First-principles data

Within M06-SX, trigonal AlGaSeS (space group P3m1, trigonal) is found to have a computed band gap of 2.19 eV.